Crystal & Space group & System & Functional & Result \\
\hline
monoclinic Ca$_{5}$O$_{6}$Sr & #12 & biaxial ε$_{∥}$ = -0.5%, (001) plane & rigid-ion Morse (force field) & energy relative to the unstrained cell 0.374 meV/atom; mean in-plane stress, positive in tension -0.850 GPa \\
trigonal scandium oxysulphide & #164 & uniaxially strained by -1.5% along [0001] & N12 & energy relative to the unstrained cell 1.976 meV/atom; uniaxial stress, positive in tension -2.930 GPa \\
zinc orthosilicate-III & #62 & biaxial ε$_{∥}$ = +1%, (010) plane & r2SCAN meta-GGA & energy relative to the unstrained cell 0.992 meV/atom; mean in-plane stress, positive in tension 1.281 GPa \\
orthorhombic BeHgS$_{3}$Zn & #44 & biaxial ε$_{∥}$ = +0.75%, (100) plane & r²SCAN+D4 & energy relative to the unstrained cell 1.003 meV/atom; mean in-plane stress, positive in tension 1.103 GPa \\
monoclinic Pb$_{2}$SSe & #12 & biaxial ε$_{∥}$ = -1%, (001) plane & PET-OMAD-S (machine-learned potential) & energy relative to the unstrained cell 1.289 meV/atom; mean in-plane stress, positive in tension -0.766 GPa \\
trigonal Al$_{3}$As$_{2}$Sb & #156 & biaxial ε$_{∥}$ = +2%, (0001) plane & r2SCAN meta-GGA & energy relative to the unstrained cell 8.954 meV/atom; mean in-plane stress, positive in tension 2.814 GPa \\
tetragonal AgCu$_{8}$ & #139 & +2.4% biaxial strain parallel to (001), zero out-of-plane strain & r2SCAN meta-GGA & energy relative to the unstrained cell 12.89 meV/atom; mean in-plane stress, positive in tension 6.746 GPa \\
tetragonal Mg$_{2}$O$_{5}$Zn$_{3}$ & #119 & biaxial ε$_{∥}$ = -1%, (001) plane & rigid-ion Morse (force field) & energy relative to the unstrained cell 0.564 meV/atom; mean in-plane stress, positive in tension -0.784 GPa \\
orthorhombic CdTe$_{2}$Zn & #25 & biaxial ε$_{∥}$ = +2%, (001) plane & bond-order (force field) & energy relative to the unstrained cell 4.158 meV/atom; mean in-plane stress, positive in tension 1.077 GPa \\
Sb2SO6 & C2/c & -1.5% biaxial strain in the (010) plane & r2SCAN meta-GGA & energy relative to the unstrained cell 1.073 meV/atom; mean in-plane stress, positive in tension -0.828 GPa \\
orthorhombic MgO$_{2}$Zn & #59 & +3% biaxial strain parallel to (100), zero out-of-plane strain & PET-MAD-S 1.6 (machine-learned potential) & energy relative to the unstrained cell 20.39 meV/atom; mean in-plane stress, positive in tension 10.70 GPa \\
Ba2GeO4 & I4/mmm & +2% uniaxial strain along [001] & DFT-LDA & energy relative to the unstrained cell 2.460 meV/atom; uniaxial stress, positive in tension 2.914 GPa \\
trigonal Mo$_{4}$S$_{3}$SeTe$_{4}$ & #156 & biaxial ε$_{∥}$ = +1.6%, (0001) plane & r²SCAN+rVV10 & energy relative to the unstrained cell 6.705 meV/atom; mean in-plane stress, positive in tension 2.972 GPa \\
Ga3AlN4 & Amm2 & +3% uniaxial strain along [001], other dimensions held & DFT (PBEsol) & energy relative to the unstrained cell 8.273 meV/atom; uniaxial stress, positive in tension 8.029 GPa \\
2H-tungsten(IV) sulfide & #194 & +2.25% strain along [11-20], no Poisson relaxation & PET-OMat-S+D3(BJ) (machine-learned potential) & energy relative to the unstrained cell 6.164 meV/atom; uniaxial stress, positive in tension 4.842 GPa \\
monoclinic elemental silicon & #12 & uniaxially strained by -1% along [100] & SCC-DFTB (tight binding) & energy relative to the unstrained cell 0.879 meV/atom; uniaxial stress, positive in tension -1.324 GPa \\
orthorhombic CN$_{4}$Sn$_{2}$ & #41 & uniaxially strained by +2.4% along [001] & r2SCAN meta-GGA & energy relative to the unstrained cell 2.982 meV/atom; uniaxial stress, positive in tension 2.120 GPa \\
HfZrGe2O8 & I-4m2 & +0.8% biaxial strain in the (100) plane & DFT (PBEsol) & energy relative to the unstrained cell 2.185 meV/atom; mean in-plane stress, positive in tension 3.694 GPa \\
trigonal MgS$_{3}$Se$_{3}$Zn$_{5}$ & #156 & biaxial ε$_{∥}$ = +1.2%, (0001) plane & DFT (PBEsol) & energy relative to the unstrained cell 2.447 meV/atom; mean in-plane stress, positive in tension 1.508 GPa \\
MgSiO3 post-perovskite & Cmcm & +1% uniaxial strain along [010] & r2SCAN meta-GGA & energy relative to the unstrained cell 0.913 meV/atom; uniaxial stress, positive in tension 4.125 GPa \\
monoclinic Cd$_{2}$K$_{2}$OSe$_{2}$ & #12 & biaxial ε$_{∥}$ = -3%, (010) plane & r2SCAN meta-GGA & energy relative to the unstrained cell 8.177 meV/atom; mean in-plane stress, positive in tension -1.773 GPa \\
tetragonal Ga$_{2}$InP$_{3}$ & #119 & +2.4% biaxial strain parallel to (001), zero out-of-plane strain & GFN1-xTB (tight binding) & energy relative to the unstrained cell 12.59 meV/atom; mean in-plane stress, positive in tension 3.403 GPa \\
sinoite (disilicon dinitride oxide) & - & biaxial ε$_{∥}$ = -0.8%, (100) plane & PET-MAD-S 1.6 (machine-learned potential) & energy relative to the unstrained cell 1.356 meV/atom; mean in-plane stress, positive in tension -2.261 GPa \\
1T-hafnium(IV) sulfide & #164 & biaxial ε$_{∥}$ = +1.5%, (0001) plane & rev-vdW-DF2 & energy relative to the unstrained cell 4.775 meV/atom; mean in-plane stress, positive in tension 2.386 GPa \\
Ti2ZrNi4Sb4 & I-42m & +3% shear strain between [100] and [001] & DFT (PBEsol) & energy relative to the unstrained cell 3.330 meV/atom; shear stress 1.916 GPa \\
trigonal germanium disulphide & #152 & +1.5% biaxial strain parallel to (0001), zero out-of-plane strain & DFT (PBEsol) & energy relative to the unstrained cell 1.879 meV/atom; mean in-plane stress, positive in tension 0.861 GPa \\
hexagonal-diamond germanium & - & uniaxially strained by -1% along [1-100] & r2SCAN meta-GGA & energy relative to the unstrained cell 1.039 meV/atom; uniaxial stress, positive in tension -1.463 GPa \\
Nb2ZnC & P63/mmc & +2% biaxial strain in the (10-10) plane & PET-OMat-S (machine-learned potential) & energy relative to the unstrained cell 9.241 meV/atom; mean in-plane stress, positive in tension 4.840 GPa \\
trigonal Ge$_{5}$S$_{5}$SnTe & #156 & biaxial ε$_{∥}$ = -1.2%, (0001) plane & DFT-LDA & energy relative to the unstrained cell 1.408 meV/atom; mean in-plane stress, positive in tension -0.284 GPa \\
Bi3SbS4Br4 & P1 & +2.4% biaxial strain in the (100) plane, other dimensions held & SevenNet-0+D3(BJ) (machine-learned potential) & energy relative to the unstrained cell 5.497 meV/atom; mean in-plane stress, positive in tension 1.225 GPa \\
wurtzite InP & P63mc & -3% biaxial strain in the (10-10) plane & DFT (PBEsol) & energy relative to the unstrained cell 18.82 meV/atom; mean in-plane stress, positive in tension -3.933 GPa \\
monoclinic Br$_{2}$I$_{3}$InK$_{4}$ & #12 & uniaxially strained by +3% along [010] & DFT (PBEsol) & energy relative to the unstrained cell 3.230 meV/atom; uniaxial stress, positive in tension 0.817 GPa \\